Simulation summary

crystal; space group; case; theory; remark; unpaired electron number in the q = +2 state; unpaired electron number in the q = +1 state
tetragonal Cu2HgSnTe4 (copper mercury tin telluride); I-42m; Sn on the Cu site (Sn_{Cu}); r2SCAN+rVV10 with HSE06 band edges; further charges may be stable; 1; 0.00